* BaCuO2 in P3121, neutral Cu vacancy, 36-atom cell, from the pure elements: PBEsol energy of formation 1.50 eV
* trigonal PtSnNbS6 in P3m1, neutral native Sn interstitial, 36-atom supercell, elemental reference states: r²SCAN (remark: doubtful: it includes the strain energy of another functional's geometry) energy of formation 0.89 eV
* monoclinic Sn2Ge2Si3 in Cm, neutral vacant Sn site (next to 3 Ge and 1 Sn), 42-atom supercell, elemental reference states: PET-OMat-S (machine-learned potential) energy of formation 1.33 eV
* tetragonal VZn2AcN4 in I-42m, neutral Zn-on-N antisite defect, 32-atom supercell, elemental reference states: PET-OMat-S (machine-learned potential) energy of formation 3.80 eV
* triclinic Hg3Cd4SeTe6 in P1, neutral vacant Te site (site 1 of 6), 28-atom supercell, elemental reference states: HSE06 energy of formation 1.94 eV
* monoclinic ordered Sn1.5GeSi0.5N4 in Cm, neutral vacant N site (site 6 of 6), 28-atom supercell, elemental reference states: PBEsol energy of formation 1.44 eV
* monoclinic Ag2Y3Si4 in C2/m, neutral vacant Y site (site 1 of 2), 27-atom supercell, elemental reference states: PET-OMAD-S (machine-learned potential) energy of formation 3.73 eV
* triclinic Al4Ru5Ta in P-1, neutral Al-on-Ru antisite defect (next to 6 Al, 6 Ru and 2 Ta), 30-atom supercell, elemental reference states: HSE06 (remark: doubtful: it includes the strain energy of another functional's geometry) energy of formation 0.66 eV
* tetragonal GaIr2Mg2 in P4/mbm, neutral vacant Mg site, 40-atom supercell, elemental reference states: r²SCAN (remark: doubtful) energy of formation 2.45 eV
* monoclinic RuCa2LiO6 in P2_1/c, neutral vacant Ca site, 40-atom supercell, elemental reference states: LDA (remark: doubtful: it includes the strain energy of another functional's geometry) energy of formation 8.85 eV
* SnGe2Si3N8 in Imm2, neutral N vacancy (next to 1 Ge and 3 Si), 28-atom cell, from the pure elements: PET-OMat-S+D3(BJ) (machine-learned potential) energy of formation 3.66 eV
* triclinic ordered PbS0.25Se0.5Te0.25 in P-1, neutral vacant S site, 32-atom supercell, elemental reference states: PBEsol (remark: doubtful) energy of formation 2.06 eV